Calculated properties

| formula | system | functional | remark | number of contacts per unit area between film Ti and electrode Sr atoms [per nm²] | shortest contact distance between film Ti and electrode Sr atoms [Å] | average Ti(film)–Sr(electrode) contact distance [Å] |
|---|---|---|---|---|---|---|
| short-circuited metal-ferroelectric-metal capacitor of P4mm PbTiO3(001) with SrO-terminated SrRuO3(001) as the metal | 17 cation planes thick, ending in TiO2, at -3% biaxial strain, cubic perovskite SrRuO3 strained to fit the film, abrupt single-domain model, at the interface that the polarization points toward | r2SCAN+rVV10 | not checked against measurements | 28.3 | 3.42 | 3.42 |